Simulation summary

rVV10 predicts that C₈H₆Te₂ (P2₁/c) (pressure: 1.5 GPa) has a computed E_g of 1.47 eV.

HSE06 predicts that RbCd2Zn2As3 (P-4m2) has a computed E_g of 1.01 eV.

HSE06 gives SnTa₂Te₅Se (Cm) a computed E_g of 0.00 eV.

optB86b-vdW predicts that HfZrTi₆Ge₄ (Amm2) has a computed E_g of 0.00 eV.

sX-LDA predicts that wurtzite HgSe has a computed E_g of 0.00 eV. As measured, HgSe (F-43m) has a band gap of 0.0 eV (zero-gap material).

TPSSh predicts that Li₂BaCrO₄ (I4̄2m) (+−+− spin arrangement) has a computed E_g of 2.75 eV.

HLE17 gives DyAgCu₄ (F4̄3m) (at the lattice parameters of UAgCu₄) a computed E_g of 0.00 eV.

HSE06+D3 gives Al₂GaSe₃ (C2/m) a computed E_g of 2.46 eV.

HSE06+D3(BJ) predicts that C₂N₄O₄Se₃ (C2/c) has a computed E_g of 1.85 eV.

HSEsol gives Mg₂HfGa (P4/mmm) a computed E_g of 0.00 eV.

r2SCAN+D3(BJ) predicts that HfTaSnTe6 (P3m1) (+3% uniaxial strain along [1-100]) has a computed E_g of 0.00 eV.

WC gives MoIrAu (P2₁/m) (at the lattice parameters of MoIrNi) a computed E_g of 0.00 eV.

HSE06 predicts that ScAgSe₂ (P3̄m1) (+1.5% (101̄0) biaxial strain) has a computed E_g of 1.49 eV.

HSE06 predicts that La₂Pd₂Cu (C2/m) (at the lattice parameters of La₂Au₂Cu) has a computed E_g of 0.00 eV.

HSE06 predicts that Zr₂AuNiCu₂In₂ (P4̄m2) has a computed E_g of 0.00 eV.

HSE06 gives MnRu₂Ga (R3̄m) a computed E_g of 0.00 eV.